With r2SCAN+rVV10, we obtain for HfO2:(Nb,N) in the polar Pca2₁ phase, 3.12% cation-site Nb and 1.56% anion-site N (cell relaxed to zero stress, single Hf31NbO63N SQS, all units switched together through Pbcm, oxygen penetrating the cation planes) (remark: not checked against measurements) a switching barrier of 161.7 meV per formula unit, an energy of the reversed state relative to the start, with the dopants left in place of 3.8 meV per formula unit and a spontaneous polarization (half the charge switched along c) of 67.7 μC/cm².
With r2SCAN, we obtain for a free-standing (110) slab, 0.23 nm thick, of tungsten disilicide (WSi2) (space group I4/mmm, No. 139) (1-atomic-layer slab) (remark: this method missed its lab check on elements' work functions; magnetic here, unlike the bulk, perhaps spuriously) a work function of 4.75 eV.